LaGaO [Cmcm, No. 63] / DFT-r2SCAN / atomic volume 22 Å³ per atom
KIrTe2 [R-3m] / r²SCAN+rVV10 / atomic volume 28 Å³ per atom